Simulation summary

r2SCAN predicts that monoclinic C$_4$Hf$_4$NTi (space group C2/m, No. 12) has an E$_{form}$ of -1.25 eV/atom.